Computed values

Formula & Space group & System & Functional & Remark & Result \\
\hline
hexagonal BeY₃CrS₇ & P6₃ & Cuᵢ[0], 24-atom cell & SCAN0 & not the ground state; doubtful: the moment doesn't fit the electron count, so bands are partly filled on this k-mesh & computed widest band gap in the vicinity of the Fermi level 1.369 eV; computed E_gap (HOMO-LUMO) 0.000 eV; net spin magnetization integrated over the cell 6 Bohr magnetons; highest spin moment of any atom 3.023 Bohr magnetons \\
ZrIrNi & P21/m & - & r2SCAN-L & - & N(E) within ~0.4 eV of E_F 0.768 states/eV per atom \\
tetragonal Ba₂MgZn₃Si₄ & P-4m2 & Pb_Si (site 1 of 3), 5% Pb & GGA-PBEsol & doubtful & N(E) within ~0.4 eV of E_F 0.214 states/eV per atom \\
Rb2GeClBr3 & Immm & (100) surface, 12.9 Å film & r²SCAN & - & conduction band minimum below the vacuum level 3.13 eV \\
monoclinic Pd₃AsSe & C2/m & (001) slab, 19.2 Å film & HSE & doubtful: it includes the strain energy of another functional's geometry & surface energy σ 0.46 J/m² \\
orthorhombic Fr₂MgSe₂ & Ibam & - & HSE & - & heat of formation -1.33 eV/atom \\
L12 NbRh₃ & - & (311) slab, 3.5 Å film & GGA-PBEsol & - & N(E) within ~0.2 eV of E_F 1.510 states/eV per atom \\
orthorhombic CaNiSi₂ & Cmcm & - & HSE & - & computed E_gap 0.00 eV \\